DFT results

Q: What does r2SCAN+U+rVV10 give for Na6VI8 (space group Fm-3m, no. 225)?
A: The electron occupation of the 3d subshell per vanadium atom is 3.7, the VBM-referenced center of mass of the occupied V 3d partial DOS is -0.50 eV, the electron occupation of the 5p subshell per iodine atom is 5.6 and the VBM-referenced center of mass of the occupied I 5p partial DOS is -1.78 eV.

Task: estimate the r2SCAN+rVV10 result for C2H8BrN (space group C2/c, no. 15).
Answer: electron occupation of the 2p subshell per carbon atom 3.2, VBM-referenced center of mass of the occupied C 2p partial DOS -4.94 eV, electron occupation of the 1s subshell per hydrogen atom 0.6, VBM-referenced center of mass of the occupied H 1s partial DOS -5.52 eV, electron occupation of the 2p subshell per nitrogen atom 3.5 and VBM-referenced center of mass of the occupied N 2p partial DOS -7.10 eV

Task: estimate the DFT-r2SCAN result for Ag2SnV3S6 (space group P-62m, no. 189).
Answer: electron occupation of the 3d subshell per vanadium atom 3.9, occupied V 3d band center relative to the Fermi level -2.43 eV, electron occupation of the 3p subshell per sulfur atom 4.5 and occupied S 3p band center relative to the Fermi level -4.02 eV

Q: What does r2SCAN+rVV10 give for TlIn5Se7 (space group P21/m, no. 11)?
A: The electron occupation of the 6s subshell per thallium atom is 1.9, the VBM-referenced center of mass of the occupied Tl 6s partial DOS is -4.56 eV, the electron occupation of the 6p subshell per thallium atom is 1.0, the electron occupation of the 5s subshell per indium atom is 1.0, the VBM-referenced center of mass of the occupied In 5s partial DOS is -5.77 eV and the electron occupation of the 5p subshell per indium atom is 1.6.

Q: What does DFT-r2SCAN give for BiCuOSe (space group P4/nmm)?
A: The electron occupation of the 2p subshell per oxygen atom is 4.9, the VBM-referenced center of mass of the occupied O 2p partial DOS is -4.78 eV, the electron occupation of the 4p subshell per selenium atom is 4.9 and the VBM-referenced center of mass of the occupied Se 4p partial DOS is -3.46 eV.

Task: estimate the DFT-r2SCAN result for Cu2CoTe3 (space group C2/m).
Answer: electron occupation of the 3d subshell per copper atom 9.7, occupied Cu 3d band center relative to the Fermi level -3.11 eV, electron occupation of the 3d subshell per cobalt atom 7.9, occupied Co 3d band center relative to the Fermi level -1.77 eV, electron occupation of the 5s subshell per tellurium atom 1.8 and occupied Te 5s band center relative to the Fermi level -11.83 eV

Task: estimate the r2SCAN+U result for Ba4YMo3O12 (space group Immm).
Answer: electron occupation of the 2p subshell per oxygen atom 5.0 and VBM-referenced center of mass of the occupied O 2p partial DOS -3.62 eV

Task: estimate the DFT-r2SCAN result for Ag3GaBr2F6 (space group C2/m, no. 12).
Answer: electron occupation of the 4p subshell per bromine atom 5.2, occupied Br 4p band center relative to the Fermi level -2.59 eV, electron occupation of the 2p subshell per fluorine atom 5.6 and occupied F 2p band center relative to the Fermi level -3.24 eV